Compound & Space group & Case & Theory & Remark & Result \\
\hline
polar orthorhombic (Pca21) HfO2 with Gd on 3.12% of the cation sites and Ta on 3.12% of the cation sites & - & stress-free, one quasi-random Hf30GdTaO64 cell & r2SCAN & not checked against measurements & Hill bulk modulus 216 GPa; Hill shear modulus 115 GPa \\
short-circuited metal-insulator-metal stack (metal: Pt(111), insulator: wurtzite Al$_{0.67}$Sc$_{0.33}$N(0001)) & - & 8 cation planes thick, ordered alloy with zigzag chains of the rarer cation, fcc Pt strained to fit the film, abrupt single-domain model, with 2/3 N added for each outermost cation at its top interface, polarized away from the top interface, planes counted from the interface that the polarization points away from & r2SCAN+rVV10 & not checked against measurements; an electrode reconstructed & mean cation Bader charge in cation plane 7 2.23 e; mean cation Bader charge in cation plane 8 2.19 e \\
amorphous oxide with a metal composition of In:Ga:Zn = 1:3:6 & - & O vacancy (charge +1; the missing O was bonded to 1 In, 1 Ga and 1 Zn; nearest metals In at 2.1 Å, Ga at 2.2 Å, Zn at 2.4 Å, Zn at 3.2 Å and Ga at 3.2 Å) & r2SCAN & not checked against measurements; a learned potential made the glass; it may ionize in a larger cell; this form is never the stable one in HSE06 & standard deviation of the whole ESR pattern from In, Ga and H hyperfine splittings 459.8 mT; standard deviation of the whole ESR pattern from In, Ga and H hyperfine splittings (without the nucleus that adds most) 32.7 mT; participation ratio of the spin (as a share of a cell of about 150 atoms) 0.044 \\
amorphous MoO3 with 4.1 OH per nm² (a model of molybdenum's native oxide) & - & HfCl4 adsorbed on a full inhibitor layer of aniline (bound by aniline + OH* → C6H6N* + H2O; 2.7 per nm²), less one molecule per cell,, 1.46 nm² cell, gas at 10 Pa & transition-state theory on optB88-vdW//r2SCAN+rVV10 & not checked against measurements; one patch of a glass that a learned potential made; with estimated vibrations & log10 of the equilibrium fractional coverage by the intact molecule, ignoring reactions (250 °C) -0.4 \\
GaInO$_{4}$Zn & #10 & N-Ga pair (NO–GaZn), row-wise ordering of Ga and Zn, pseudo-Cs defect with charge q = +1 and electron spin S = 1/2, O lattice site with a coordination shell of 2 Ga and 2 Zn at ⟨d⟩ = 2.03 Å & HSE06 & - & net spin on all the Ga atoms -0.02 electrons; net spin on all the In atoms 0.00 electrons; net spin on all the N atoms 0.85 electrons; net spin on all the O atoms 0.16 electrons; net spin on all the Zn atoms 0.02 electrons \\
wurtzite AlN co-doped with Mg (16.7% of cation sites) and Si (16.7% of cation sites) & - & (0001) layer biaxially strained by -2%, one Al$_{32}$Mg$_{8}$Si$_{8}$N$_{48}$ quasirandom cell, no configurational averaging & r2SCAN+rVV10 & - & mean Bader charge of Al 2.50 e; mean Bader charge of Mg 1.69 e; mean Bader charge of Si 3.16 e; mean Bader charge of N -2.48 e \\
neon–magnesium neutral-atom pair in isolation & - & best candidate found for the electronic ground state & scalar-relativistic r2SCAN & - & energy of the next electron configuration found above the lowest (0.1 Å apart) 0.41 eV; energy of the next electron configuration found above the lowest (0.7 Å apart) 0.07 eV \\
Ruddlesden-Popper phase Ca$_{3}$Zr$_{2}$O$_{7}$ & - & cell relaxed at zero pressure & PBEsol & not checked against measurements & energy relative to 2 perovskite CaZrO3 + 1 rock-salt CaO 204.1 meV per formula unit \\
HCl-exposed a-HfO$_{2}$ (initially 6.7 OH/nm²), HCl uptake 1.7 nm⁻² & - & 1.20 nm² supercell & r2SCAN+rVV10 & one patch of a glass that a learned potential made & number of broken back bonds in the cell 0.0 \\
a-In-Ga-O (In:Ga = 2:1) containing an O_i defect & - & site forming a peroxide in charge state 0, one O bonded to Ga (1.90 Å) and In (2.28 Å), the other to Ga (1.89 Å) and In (2.48 Å) & HSE06 (relaxed in HSE06) & a learned potential made the glass; not checked against measurements, and a related check on crystals missed; one site in one model; a lower form of another sort isn't counted; the glass itself moved as HSE06 relaxed it & effective correlation energy U -0.82 eV \\
gas-phase reaction [AgMe]2 → 2 AgMe & - & - & ωB97M-V//PBE0-D3(BJ) & not checked against measurements & dissociation enthalpy at 298 K 78.1 kJ/mol; Gibbs energy of reaction at 298 K and 1 bar 44 kJ/mol; Gibbs energy of reaction at 500 K and 1 bar 19 kJ/mol; Gibbs energy of reaction at 700 K and 1 bar -6 kJ/mol \\
CHC adsorbed on Mo(110) precovered with 10.7 O per nm² & - & 1.12 nm² cell & rev-vdW-DF2 & this method missed its lab check on clean surfaces; the layer has a lower arrangement that the search missed & formation energy (against CH4(g) and H2(g)) 2.16 eV; change in adsorption energy from the clean surface (positive if weaker) 1.11 eV \\